First-principles data

At the r2SCAN level, Mg3Hf2ZrNi3 in Amm2 shows an average distance between Hf and its 11 nearest neighbours of 2.933 Å.